orthorhombic As2CNb4 (#55) by DFT (r2SCAN) → plasma frequency ωp 3.55 eV, root-mean-square Fermi velocity 4.22 ×10⁵ m/s, ρ0 × λ 18.6 ×10⁻¹⁶ Ω m², ωp,min 2.83 eV, Drude plasma energy (maximum over directions) 4.37 eV, best-axis ρλ 13.9 ×10⁻¹⁶ Ω m²